DFT results

Crystal, Symmetry, Case, Theory, Computed band-gap energy [eV]
K2Fe2AlGaH12, C2, "+3% biaxial strain in the (001) plane, other dimensions held", r²SCANh, 2.81